{"formula": "the reaction CH3NH* → CH3* + NH* on Ru(0001)", "xc": "harmonic transition-state theory on rev-vdW-DF2", "remark": "this method missed its lab check on barriers", "log10 k_fwd (s⁻¹) at 200 °C": 0.3, "log10 k_fwd (s⁻¹) at 300 °C": 2.6, "log10 k_fwd (s⁻¹) at 400 °C": 4.2, "log10(k_rev/s⁻¹) at 300 °C, per site at unit coverages": -6.5}
{"formula": "IrCl dissociation step (IrCl(a) → Ir(a) + Cl(a)) on Ir(111) with an existing iodine adlayer of 5.8 atoms/nm²", "case": "simulation cell of 1.03 nm² in the surface plane", "xc": "harmonic transition-state theory on RPBE//rev-vdW-DF2", "log10 k_fwd (s⁻¹) at 200 °C": 4.7, "log10 k_fwd (s⁻¹) at 300 °C": 6.0, "log10 k_fwd (s⁻¹) at 400 °C": 7.0, "log10(k_rev/s⁻¹) at 300 °C, per site at unit coverages": 5.6}